At the DFT (PBEsol) level, MnFeNi4Cu2N2 (space group I4/mmm, no. 139) (remark: not the ground state) shows an incompressibility of 195 GPa.
At the DFT-LDA level, ordered Mg0.5Zn1.5Pt (space group P6/mmm, no. 191) shows an incompressibility of 150 GPa.
According to DFT (PBEsol), Cd3Hg3S2Se4 (space group P3m1, no. 156) has an incompressibility of 54 GPa.
At the PET-OMAD-S (machine-learned potential) level, Mg2Cu2SnSb (space group P-4m2, no. 115) shows an incompressibility of 69 GPa.
According to DFT-LDA, ordered Ta0.5Nb0.5W (space group F-43m, no. 216) has an incompressibility of 269 GPa.
At the DFT (PBEsol) level, CsCaBr2Cl (space group Cmmm, no. 65) shows an incompressibility of 23 GPa.
At the PET-OMat-S (machine-learned potential) level, NiMgGa (space group Amm2, no. 38) shows an incompressibility of 80 GPa.
According to rVV10, ordered Si0.75Ge0.25S (space group Cm, no. 8) has an incompressibility of 32 GPa.
At the DFT (PBEsol) level, Na2InAsI6 (space group R3) shows an incompressibility of 16 GPa.
According to PET-OMAD-S (machine-learned potential), Ca2PtAu (space group Fm-3m) has an incompressibility of 65 GPa.
At the DFT (PBEsol) level, CSi11 (space group Pmm2, no. 25) shows an incompressibility of 101 GPa.
According to DFT (PBEsol), In2Al2PSb3 (space group P3m1, no. 156) has an incompressibility of 52 GPa.
According to HSE06 hybrid DFT, ScPdPtSn (space group F-43m, no. 216) has an incompressibility of 148 GPa.
According to PET-OMat-S+D3(BJ) (machine-learned potential), In2Ga3AsSb4 (space group R3m, no. 160) has an incompressibility of 48 GPa.
At the DFT (PBEsol) level, Co3PtAl4 (space group R3, no. 146) shows an incompressibility of 176 GPa.
According to Stillinger-Weber (force field), CdHg3Se3Te (space group Cm, no. 8) has an incompressibility of 49 GPa.
According to HSE06 hybrid DFT, Ni3Pb (space group P63/mmc) has an incompressibility of 160 GPa.
According to DFT (PBEsol), Y4Sc (space group I4/m, no. 87) has an incompressibility of 44 GPa.
At the MACE-MPA-0 (machine-learned potential) level, NbCd2 (space group P6/mmm, no. 191) shows an incompressibility of 104 GPa.
According to DFT (PBEsol), Cs2MoOF5 (space group I4mm, no. 107) has an incompressibility of 15 GPa.
According to DFT (PBEsol), Mg2SnGeAs3P (space group P1) has an incompressibility of 56 GPa.
According to SevenNet-l3i5 (machine-learned potential), Cs2HfCl4Br2 (space group I4/mmm, no. 139) has an incompressibility of 9 GPa.
At the MACE-MPA-0 (machine-learned potential) level, InGa2N2Sb (space group Cm, no. 8) shows an incompressibility of 43 GPa.
At the DFT (PBEsol) level, Ta2V2Si4SbP3 (space group I4mm) shows an incompressibility of 170 GPa.